Simulation summary

InGaZnO4 quenched into the amorphous state at 3 K ps⁻¹, O atom (bonded to 1 In, 1 Ga and 1 Zn; 2.66 Å from the defect) at an O vacancy holding one H (charge -1; as H on metal; the missing O was bonded to 2 Ga and 1 Zn; nearest metals Zn at 1.4 Å, Ga at 1.4 Å, Ga at 2.0 Å, Zn at 3.4 Å and Zn at 3.7 Å); HSE06 on r²SCAN geometries (remark: such values missed their lab check; a learned potential made the glass; it may ionize in a larger cell; metals trap two of the electrons, and in HSE06 such forms are almost never as stable as charge +1); ¹⁷O quadrupole coupling constant (C_Q) 5.45 MHz